{"formula": "LaS/4H-SiC (0001̄) stack", "xc": "DFT-r2SCAN", "interface energy [J/m²]": 2.08}
{"formula": "GaSb/Al₀.₃₇₅In₀.₆₂₅As heterojunction on GaSb(110)", "xc": "HSE06+SOC", "electron barrier from the first layer into the second [eV]": -0.657, "hole barrier from the first layer into the second [eV]": 0.704, "calculated first layer's gap [eV]": 0.593, "calculated second layer's gap [eV]": 0.641}
{"formula": "orthorhombic Si₂CN₄ (100) covered by tetragonal TiH₂ (112)", "xc": "r²SCAN+rVV10", "shortest distance across [Å]": 1.94, "interface dipole [eV]": -1.45}
{"formula": "InSb₀.₃₁₂₅P₀.₆₈₇₅/InSb₀.₁₈₇₅P₀.₈₁₂₅ heterojunction on In₀.₇₅Al₀.₂₅As(110)", "xc": "HSE06+SOC", "electron barrier from the first layer into the second [eV]": -0.078, "hole barrier from the first layer into the second [eV]": 0.240, "calculated first layer's gap [eV]": 0.654, "calculated second layer's gap [eV]": 0.816}
{"formula": "cubic CuBr (110) covered by cubic TiW (110) [bcc (110)]", "xc": "r²SCAN+rVV10", "shortest distance across [Å]": 2.54, "interface dipole [eV]": -0.31}
{"formula": "NiAs₂/ZnO (0001) stack", "xc": "DFT-r2SCAN", "interface energy [J/m²]": 1.49}
{"formula": "Pd (001) on top of BaO-ended BaTiO₃ (001)", "xc": "r²SCAN+rVV10", "remark": "the interface didn't stay intact; this method failed a lab check: a work of adhesion's change between two substrates", "work of separation [J/m²]": 0.92, "work of adhesion (at most twice the metal's surface energy) [J/m²]": 0.92, "contact angle [degrees]": 124}
{"formula": "orthorhombic Cs₂P₃ (001) covered by orthorhombic Ag₂SiO₃ (010)", "xc": "r²SCAN+rVV10", "work of separation [J/m²]": 0.92, "shortest distance across [Å]": 2.40, "interface dipole [eV]": 4.04}
{"formula": "hexagonal WN (101̄0) contact on trigonal La₂O₃ (0001)", "xc": "r²SCAN+rVV10 with HSE06 band edges", "remark": "this method failed a lab check: a barrier's change between two metals on one substrate", "electron barrier [eV]": 2.79, "hole barrier [eV]": 2.48}
{"formula": "tetragonal ThOS (001) covered by cubic PbTiO₃ (100)", "xc": "r²SCAN+rVV10", "work of separation [J/m²]": 0.85, "shortest distance across [Å]": 2.62, "interface dipole [eV]": 0.55}
{"formula": "YAs on GaAs(001)", "xc": "r²SCAN with HSE06 band edges", "remark": "this method failed a lab check: a barrier's change between two contacts on one III–V crystal; this method failed a lab check: a barrier's change between two nitrides or other such compounds on Si or Ge", "electron barrier [eV]": 1.10, "hole barrier [eV]": 0.12}
{"formula": "cubic TiW (100) [bcc (100)] contact on orthorhombic GeAsSe (001)", "xc": "r²SCAN+rVV10 with HSE06 band edges", "remark": "this method failed a lab check: a barrier's change between two metals on one substrate", "electron barrier [eV]": 1.32, "hole barrier [eV]": 0.96}
{"formula": "β-AlGaO₃/β-Ga₁.₇₅Al₀.₂₅O₃ heterojunction on β-Ga₂O₃(001)", "xc": "a dielectric-dependent hybrid+SOC", "electron barrier from the first layer into the second [eV]": -0.720, "calculated first layer's gap [eV]": 6.044, "calculated second layer's gap [eV]": 5.231}
{"formula": "hexagonal Na₃Sb (101̄0) with a tetragonal CuAlS₂ (103) overlayer", "xc": "r²SCAN+rVV10 with HSE06 band edges", "valence offset (film less substrate) [eV]": -1.66, "conduction offset (film less substrate) [eV]": 0.58}
{"formula": "Imma NiFe2O4(100) [spinel (110)] on P-43m Cu3TaSe4(110)", "xc": "r²SCAN+rVV10 with HSE06 band edges", "valence offset (film less substrate) [eV]": -1.06, "conduction offset (film less substrate) [eV]": -0.94}
{"formula": "LaB₆/ZnS (110) stack", "xc": "r²SCAN with HSE06 band edges", "remark": "this method failed its lab check", "electron barrier [eV]": 1.22, "hole barrier [eV]": 2.14}